Computed values

compound; case; method; remark; result
Co/Si-terminated CoSi₂(110) with one Si atom in the outermost plane replaced by Cl; Cl relaxes off the site; r2SCAN+rVV10 on rescaled rev-vdW-DF2 geometries; "the same calculation in rev-vdW-DF2 missed its lab check on pure metals; metastable, as the impurity lies lower away from the site"; "substitutional formation energy E_f (μ_Cl from gaseous HCl minus 1/2 H₂, μ_Si from bulk solid Si) 0.36 eV; segregation energy ΔE_seg referenced to a like site 3.8 Å beneath the surface (negative values favour this site) -3.17 eV"
Nb_Si in TiSi₂(111) (C54 phase, Si termination, depth 4.4 Å); axes a < b < c; RPBE on rescaled rev-vdW-DF2 geometries; "the same calculation in rev-vdW-DF2 missed its lab check on pure metals; the clean surface is partly reconstructed"; substitution energy of Nb for Si relative to bulk Nb and bulk Si 1.41 eV
single C impurity on a subsurface Ni site 5.2 Å deep in ferromagnetic Ni(100); C relaxes off the site; RPBE on rescaled rev-vdW-DF2 geometries; the same calculation in rev-vdW-DF2 missed its lab check on pure metals; substitution energy with C referenced to gas-phase CH₄ minus 2 H₂ and Ni to ferromagnetic bulk Ni 3.32 eV
Cu(110) slab with a single W-for-Cu substitution at 1.2 Å depth; -; rev-vdW-DF2; this method missed its lab check on pure metals; "substitution energy of W for Cu relative to bulk W and bulk Cu 2.10 eV; segregation energy ΔE_seg referenced to a like site 3.7 Å beneath the surface (negative values favour this site) 0.04 eV"
stepped Rh(211) with one top-plane Rh atom replaced by As; -; rev-vdW-DF2; this method missed its lab check on pure metals; "E_form(As_Rh) with respect to AsH₃(g) − 3/2 H₂(g) and solid Rh -3.14 eV; segregation energy ΔE_seg referenced to a like site 4.5 Å beneath the surface (negative values favour this site) -2.39 eV"
Al_Nb defect 0.7 Å beneath the Si-terminated (101̄2) surface of NbSi₂; -; BEEF-vdW on rescaled rev-vdW-DF2 geometries; the same calculation in rev-vdW-DF2 missed its lab check on pure metals; "substitution energy of Al for Nb relative to bulk Al and bulk Nb 1.42 eV; segregation energy ΔE_seg referenced to a like site 4.1 Å beneath the surface (negative values favour this site) -1.66 eV"
Ti substituting for one Al atom at a depth of 5.5 Å in Al-terminated γ-TiAl(110); indices of the four-atom cell; BEEF-vdW on rescaled rev-vdW-DF2 geometries; the same calculation in rev-vdW-DF2 missed its lab check on pure metals; substitution energy of Ti for Al relative to bulk Ti and bulk Al 0.94 eV
Ti in place of one Ir atom in the top plane of the stepped Ir(211) surface; -; RPBE on rescaled rev-vdW-DF2 geometries; the same calculation in rev-vdW-DF2 missed its lab check on pure metals; "substitution energy of Ti for Ir relative to bulk Ti and bulk Ir -2.31 eV; segregation energy ΔE_seg referenced to a like site 4.6 Å beneath the surface (negative values favour this site) 0.11 eV"
Ga in place of one Ta atom 4.2 Å below the Si-terminated TaSi2(10-12) surface; -; r2SCAN+rVV10 on rescaled rev-vdW-DF2 geometries; the same calculation in rev-vdW-DF2 missed its lab check on pure metals; E_form(Ga_Ta) with respect to GaH₃(g) − 3/2 H₂(g) and solid Ta 2.70 eV
one Ta atom filling a single Si vacancy in the top atomic layer of the Si-terminated (011) facet of PtSi; axes b < a < c, Ta relaxes off the site; BEEF-vdW on rescaled rev-vdW-DF2 geometries; "the same calculation in rev-vdW-DF2 missed its lab check on pure metals; a host atom moved far off its site"; "substitution energy of Ta for Si relative to bulk Ta and bulk Si 2.29 eV; segregation energy ΔE_seg referenced to a like site 5.1 Å beneath the surface (negative values favour this site) 0.41 eV"
Al/Co-terminated (110) face of CoAl with one tungsten atom substituted at a top-layer aluminum site; -; rev-vdW-DF2; this method missed its lab check on pure metals; "substitution energy of W for Al relative to bulk W and bulk Al 1.58 eV; segregation energy ΔE_seg referenced to a like site 4.1 Å beneath the surface (negative values favour this site) 0.07 eV"
W(100) slab with a single In-for-W substitution at 1.5 Å depth; -; r2SCAN+rVV10 on rescaled rev-vdW-DF2 geometries; the same calculation in rev-vdW-DF2 missed its lab check on pure metals; "E_form(In_W) with respect to InH₃(g) − 3/2 H₂(g) and solid W -0.71 eV; segregation energy ΔE_seg referenced to a like site 4.6 Å beneath the surface (negative values favour this site) -0.85 eV"
Al-terminated Al₃Ti(110) slab with S substituted at one Al site 4.0 Å below the surface; -; r2SCAN+rVV10 on rescaled rev-vdW-DF2 geometries; the same calculation in rev-vdW-DF2 missed its lab check on pure metals; substitution energy ΔE_sub (S reservoir: H₂S gas minus H₂, Al reservoir: solid Al) -0.37 eV
substitutional iridium on an tungsten site in a-W₄N; mean over sites; RPBE on r2SCAN geometries; "not checked against measurements; a learned potential made the glass"; substitution energy relative to bulk Ir and bulk W -0.37 eV
Al_Si defect 4.5 Å beneath the Mo/Si-terminated tetragonal MoSi₂(110) surface; -; rev-vdW-DF2; this method missed its lab check on pure metals; substitution energy of Al for Si relative to bulk Al and bulk Si 0.18 eV
Ru(0001) slab with a single C-for-Ru substitution at 2.1 Å depth; C relaxes off the site; r2SCAN+rVV10 on rescaled rev-vdW-DF2 geometries; the same calculation in rev-vdW-DF2 missed its lab check on pure metals; "substitutional incorporation energy (C supplied by gaseous CH₄ minus 2 H₂, displaced Ru going to crystalline Ru) 4.30 eV; segregation energy ΔE_seg referenced to a like site 4.2 Å beneath the surface (negative values favour this site) -0.46 eV"